DFT results

ordered MoSe1.5Te0.5 in Cm
functional: PBE+D3(BJ)
remark: doubtful
average electron effective mass: 0.52 m₀